First-principles data

crystal, system, theory, remark, result
Ir(cyclo[CH2CHCHCHCHCH])(MeCp)(a) → Ir(MeCp)(a) + cyclo[CH2CHCHCHCHCH](a) on the Ir(111) facet, -, harmonic transition-state theory on rev-vdW-DF2, "this method missed its lab check on barriers; an adsorbate's ring lies on the surface, and has nearly left its metal; the barrier may be far too high, as the path may not begin at the reactant's lowest pose", log10 k_fwd (s⁻¹) at 200 °C 6.1; log10 k_fwd (s⁻¹) at 300 °C 7.5; log10 k_fwd (s⁻¹) at 400 °C 8.5
SiO2/4H-SiC(1-100), "interstitial H (charge +1; 2.1 Å into the 4H-SiC from the interface; nearest its centre are H at 0.0 Å, C at 1.1 Å and Si at 1.7 Å) in a stack", PBEsol on HSE06 geometries, atoms' shifts narrowly missed their lab check; one small model of the interface, "defect-induced C 1s core-level binding-energy shift without final-state effects, for an individual atom 3.2 Å from the defect centre 0.48 eV; defect-induced Si 2p core-level binding-energy shift without final-state effects, for an individual atom 3.3 Å from the defect centre 0.58 eV; defect-induced Si 2p core-level binding-energy shift without final-state effects, for an individual atom 3.4 Å from the defect centre 0.55 eV"
the reaction SiF2CH3* → SiFCH3* + F* on Si-terminated Mo5Si3(110), -, RPBE//rev-vdW-DF2, not checked against measurements, reaction energy at infinite separation of the adsorbed species 0.02 eV
amorphous In-Ga oxide (In:Ga = 1:2), "O atom (bonded to 2 In and 1 Ga; 3.07 Å from the defect) at interstitial H (charge +1; as a hydroxyl; nearest metals Ga at 2.2 Å, Ga at 2.4 Å, Ga at 2.7 Å, Ga at 2.7 Å and Ga at 2.8 Å)", LAK on r²SCAN geometries, such values missed their lab check; a learned potential made the glass; includes a lasting rearrangement of the glass, oxygen-17 quadrupolar coupling C_Q 4.89 MHz
monolayer CuSbP2Se6 with a CuInP2S6-type structure, "uniform polarization reversal at fixed lattice, starting with the dipole pointing up, s is the path length over all atoms", r²SCAN+rVV10, not checked against measurements, height of the mobile cation above the mid-plane of the layer at s = 0.28 Å 1.04 Å; height of the mobile cation above the mid-plane of the layer at s = 0.63 Å 0.81 Å; height of the mobile cation above the mid-plane of the layer at s = 1.06 Å 0.52 Å; height of the mobile cation above the mid-plane of the layer at s = 1.36 Å 0.39 Å; height of the mobile cation above the mid-plane of the layer at s = 1.83 Å 0.16 Å; height of the mobile cation above the mid-plane of the layer at s = 2.21 Å 0.00 Å
gas-phase formation of Nb(SiH3)(CH3)2Cl2 and SiH3CH3 from Nb(CH3)3Cl2 and Si2H6 by silylation, -, PW6B95-D3(BJ)//ωB97X-D3(BJ), not checked against measurements, 298 K reaction enthalpy -15.9 kJ mol⁻¹
otherwise clean Si(001)-2×1 with its in-plane lattice constant strained by +3.0%, "reaction SiH3* → SiH2* + H* (decomposition of an adsorbed fragment; the group's H moves to a surface Si atom that is two bonds from its site) at the two atoms of one dimer (Si-SiH3 and Si-H), periodic surface cell, 2.51 nm²", r²SCAN+rVV10, a bare dimer is flat rather than buckled in some state; on this stretched face a flat dimer may be lower, zero-point-energy correction to the energy barrier from the initial state of the path -0.09 eV
NH3* dissociation to NH2* + H* on CH2CHCH2/Rh(211) with 2.8 CH2CHCH2 species/nm², cell cross-section 1.07 nm^2, harmonic transition-state theory on RPBE//rev-vdW-DF2, -, "log10 k_fwd (s⁻¹) at 200 °C 0.2; log10 k_fwd (s⁻¹) at 300 °C 2.4; log10 k_fwd (s⁻¹) at 400 °C 4.0; log10(k_rev/s⁻¹) at 300 °C, per site at unit coverages 3.5; log10 of the probability of reaction per impinging gas molecule at 300 °C, provided the layer does not block it -12.3"
third intermediate in the aqueous cleavage of the Ge-O bond of GeF3-OSi(OH)3 (a cluster model of a silicate of Ge) by F⁻, "3 further explicit waters, etchant at 1 mol/L, associative path; at this point: adduct", B3LYP-D4/C-PCM, -, distance between the central Ge and the leaving O 2.068 Å
the transition state of the gas-phase ligand exchange MoO2I2 + Al(C2H5)3 → MoO2(C2H5)I + Al(C2H5)2I, singlet path, ωB97X-D3(BJ), -, interatomic distance R(Mo-I) of the cleaving bond 2.57 Å; MBO(Mo–I) for the breaking bond 1.21; interatomic distance R(Al-C) of the cleaving bond 2.02 Å; MBO(Al–C) for the breaking bond 0.83; incipient Mo–C bond distance 3.07 Å; Mayer's bond order for the nascent molybdenum-carbon bond 0.22
amorphous indium-gallium oxide (1:5 In:Ga), "Ga atom (bonded to 5 O; 3.84 Å from the defect) at an O vacancy with one H 2.8 Å away (charge -1; as H on metal; the missing O was bonded to 3 Ga; the metals nearest to the vacant site are Ga at 1.5 Å, Ga at 1.7 Å, Ga at 2.2 Å, Ga at 3.2 Å and Ga at 3.3 Å)", r2SCAN, "not checked against measurements; a learned potential made the glass; metals trap two of the electrons, and in HSE06 such forms are almost never as stable as charge +1; without the cell's charged background, about 0.2 eV higher per unit of positive charge; with the core hole its sign may differ", "initial-state Ga 1s core-level binding energy shift relative to the Ga average in the defect-free film -0.41 eV; initial-state contribution to the Ga 1s binding energy shift, referenced to the same atom with no defect present -0.34 eV"
Au(100) + 3.0 H/nm² (adsorbed on the bare surface), 1.34 nm^2 surface supercell, r²SCAN+rVV10, this method missed its lab check on level shifts, E_vac − E_F 5.15 eV; ΔWF vs. unmodified surface 0.02 eV
"vacancy-compensated N-doped tetragonal Hf0.5Zr0.5O2 (P42/nmc), with N on 3.12% of anion sites and vacancies on 1.56% of O sites", "in-plane lattice fixed to the polar phase's (111) plane at +2% biaxial strain, most stable orientation of this phase, one Hf16Zr16O61N2 special quasirandom structure", HSE06 on r²SCAN+rVV10 geometries, "not checked against measurements; the tetragonal cell is distorted, and is tetragonal only on average", "E_HOMO − E_HOMO(polar Pca2_1 film), anion-aligned 0.01 eV; ΔE_C relative to the polar Pca21 film (aligned at the anions) 0.58 eV"
gaseous MoO2Et, name: ethyldioxomolybdenum, binary-encounter-Bethe (BEB) theory on G0W0 levels//ωB97X-D3(BJ), not checked against measurements, total electron-impact ionization cross section at 70 eV 13.9 Å²; total electron-impact ionization cross section at 100 eV 13.8 Å²; total electron-impact ionization cross section at 200 eV 11.3 Å²; total electron-impact ionization cross section at 500 eV 6.85 Å²; total electron-impact ionization cross section at 1000 eV 4.20 Å²
the second transition state in the aqueous cleavage of the Si-H bond of SiH(GeH3)(OH)-H (a cluster model of SiGe) by HF2⁻, "3 further explicit waters, etchant at 1 mol/L, associative path; at this point: Si-H breaks and H transfer", ωB97M-V/SMD//B3LYP-D4, -, Wiberg bond order (WBO) of the silicon–hydrogen bond to the leaving group 0.37; net atomic charge of the silicon centre from intrinsic atomic orbitals 1.18 e; leaving H atom charge (IAO) -0.31 e
inward diffusion of O at the Si-terminated ZrSi2(021) surface, "axes c < a < b, the most weakly bound atom of an adsorbed layer of 4.9 O atoms/nm² (3 per cell), with the others left on the surface, from its most stable site on the surface to that up to 2.58 Å deep", rev-vdW-DF2, not checked against measurements, overall activation barrier E_a (not ZPE-corrected) 1.71 eV; ZPE(TS) − ZPE(IS) -0.03 eV; prefactor of the rate constant at 300 °C 6.4e+12 s⁻¹